Simulation summary

[MGGAC] C₄H₁₀F₄PbS₂ (space group P2₁/c): calculated band gap = 3.64 eV
[PBEsol+U] Ga₂S₂SeTeZn (space group P1): calculated band gap = 1.55 eV